DFT results

## La2RuIrP2O2 in P-4m2, neutral Ru-on-Ir antisite, 32-atom cell
DFT-PBEsol results
density of electronic states g(E) within roughly 0.4 eV on either side of the Fermi level: 0.155 states/eV per atom